Simulation summary

When the (11-20) surface plane of ordered Cs0.25K0.75Cl (space group R-3m) (4.6-Å-thick slab) is calculated with PBE, the specific surface energy is 0.19 J m⁻².
We ran PET-OMat-S (machine-learned potential) on the (100) surface plane of ordered CdS0.5Se0.5 (space group P4/nmm) (6.0-Å-thick slab) and found that its specific surface energy is 0.56 J m⁻².
We ran PET-OMat-S+D3(BJ) (machine-learned potential) on the (110) surface plane of zinc telluride (ZnTe) (8.7-Å-thick slab) and found that its specific surface energy is 0.45 J m⁻². Experimentally, it has a surface energy of 0.56 J/m² ((110) face, fracture energy, fracture experiments).
We ran PBE on the (11-20) surface plane of iron monoantimonide (FeSb) (space group P63/mmc) (4.0-Å-thick slab) and found that its specific surface energy is 0.91 J m⁻².
When the (001) surface plane of HfTa2C3 (space group Immm) (4.8-Å-thick slab) is calculated with PBE, the specific surface energy is 3.83 J m⁻².
When the (11-20) surface plane of ordered Ca0.5Sr0.5F2 (space group R-3m) (5.9-Å-thick slab) is calculated with RPBE+D3 (remark: doubtful: it includes the strain energy of another functional's geometry), the specific surface energy is 0.63 J m⁻².
When the (010) surface of Zn4S3Se (space group Cm) (3.9 Å film) is calculated with LDA (remark: doubtful: it includes the strain energy of another functional's geometry), the specific surface energy is 0.56 J m⁻².
When the (010) surface plane of lithium cuprate (Li2CuO2) (space group Immm) (5.5-Å-thick slab) is calculated with PBE, the specific surface energy is 0.76 J m⁻².